{"formula": "substrate-free Hf0.5Zr0.5O2 film 8 cation layers thick, cut parallel to the (110) plane of the monoclinic P21/c crystal", "case": "Hf and Zr in alternate planes, with 1 × (O added as a peroxide) on each face per 38 Å² cell", "xc": "r2SCAN+rVV10", "remark": "not checked against measurements", "mean cation Bader charge in cation layer 1 (counted from the face with the higher vacuum level) [e]": 2.61, "mean cation Bader charge in cation layer 2 (counted from the face with the higher vacuum level) [e]": 2.65, "mean cation Bader charge in cation layer 3 (counted from the face with the higher vacuum level) [e]": 2.66, "mean cation Bader charge in cation layer 4 (counted from the face with the higher vacuum level) [e]": 2.66, "mean cation Bader charge in cation layer 5 (counted from the face with the higher vacuum level) [e]": 2.66, "mean cation Bader charge in cation layer 6 (counted from the face with the higher vacuum level) [e]": 2.66}